First-principles data

We ran BEEF-vdW on Ba2 Rh1 (space group #164) (remark: doubtful) and found that its electronic density of states near the Fermi level (within about 0.2 eV) is 0.649 states/eV per atom.

We ran vdW-DF-cx on the (100) surface of IrCoNi2Al4 (space group I4mm) (10.0 Å film) and found that its electronic density of states near the Fermi level (within about 0.2 eV) is 0.511 states/eV per atom.

When Ti4CrPd3 (space group P4/mmm) is calculated with PBEsol, the electronic density of states near the Fermi level (within about 0.2 eV) is 1.167 states/eV per atom, the Hill-averaged shear modulus G_H is 46.54 GPa, the polycrystalline Young's modulus (Hill) is 128.1 GPa, the elastic modulus C11 is 220.5 GPa, the elastic modulus C12 is 129.2 GPa and the elastic modulus C13 is 160.5 GPa.

We ran PBEsol on a (010)-oriented surface of Pd1 Ta5 (space group #65) (20.2 Å film) and found that its electronic density of states near the Fermi level (within about 0.2 eV) is 0.990 states/eV per atom.